Q: What does r2SCAN give for orthorhombic AlPdY?
A: The nearest neighbours (Pd–Al) is 2.60 Å and the nearest neighbours (Y–Pd) is 2.85 Å.

Task: estimate the r²SCAN shifted to the HSE06 gap result for CrRbS2 (#166).
Answer: refractive index at long wavelengths 2.45, electronic permittivity 6.00, refractive index at 589 nm 2.66, birefringence at long wavelengths 0.221, birefringence at 589 nm 0.315 and onset of direct absorption at 1 per μm 2.83 eV

Q: What does r²SCAN+rVV10 give for Cu2KIBr2 (#11)?
A: The quadrupole coupling size (Cu) is 10.3 MHz, the highest NQR line (Cu) is 5.46 MHz, the field gradient Vzz (I) is 31.9 ×10²¹ V/m², the field gradient's asymmetry (I) is 0.27, the quadrupole coupling size (I) is 531 MHz and the highest NQR line (I) is 157 MHz.

Q: What does r²SCAN+rVV10 give for C24H36F3NO2 (#1)?
A: The electron density of states mass is 5.9 m_e, the effective density of conduction states at 300 K is 3.6e+20 per cm³, the distance to the next conduction band is 0.10 eV, the hole density of states mass is 17 m_e, the effective density of valence states at 300 K is 1.8e+21 per cm³ and the distance to the next valence band is 0.57 eV.

Q: What does r2SCAN give for Co3LaSi7 (#167)?
A: The electrons per atom (filled shells, La 5d) is 2.6, the band centre from the Fermi level (filled shells, La 5d) is -4.18 eV, the electrons per atom (filled shells, La 4f) is 0.3, the band centre from the Fermi level (filled shells, La 4f) is -2.52 eV, the electrons per atom (filled shells, Co 3d) is 8.0 and the band centre from the Fermi level (filled shells, Co 3d) is -2.51 eV.

Task: estimate the r2SCAN result for Sc6SnSe3 (P21/m).
Answer: mean Bader basin volume (Sc) 15.5 Å³, mean Bader basin volume (Sn) 38.1 Å³ and mean Bader basin volume (Se) 31.3 Å³

Task: estimate the r²SCAN+rVV10 result for PaYCs2Se4 (#10).
Answer: states at the Fermi level per eV per atom of its element (Y 4d) 0.31, states at the Fermi level per eV per atom of its element (Pa 6d) 0.89, states at the Fermi level per eV per atom of its element (Pa 5f) 2.29 and states at the Fermi level per eV per atom of its element (Se 4p) 0.040

Q: What does r2SCAN give for Ir3HoB2 (#191)?
A: The interband ε2 (0.5 eV) is 56, the interband ε2 (0.75 eV) is 41, the interband ε2 (1 eV) is 24, the interband ε2 (1.25 eV) is 21, the interband ε2 (1.5 eV) is 19 and the interband ε2 (2 eV) is 18.

Task: estimate the r²SCAN+rVV10 result for La2PdAs2 (P63/mmc).
Answer: energy of formation -1.57 eV per atom

Q: What does r2SCAN give for Ac3AgSiS7 (P63)?
A: The mean Bader basin volume (Ag) is 18.5 Å³, the mean Bader basin volume (Ac) is 24.3 Å³, the mean Bader basin volume (Si) is 5.5 Å³ and the mean Bader basin volume (S) is 29.0 Å³.

Task: estimate the r²SCAN shifted to the HSE06 gap + SOC result for Sr3Cs2I8 (#12).
Answer: refractive index at long wavelengths 1.75, electronic permittivity 3.06, refractive index at 589 nm 1.79, birefringence at long wavelengths 0.004, birefringence at 589 nm 0.004 and Abbe number 25

Q: What does r2SCAN give for PtPdSrBa (#38)?
A: The absorption of a small sphere in water (400 to 700 nm) is 17 μm²/μm³ and the absorption of a small sphere in water (700 to 1350 nm) is 6.4 μm²/μm³.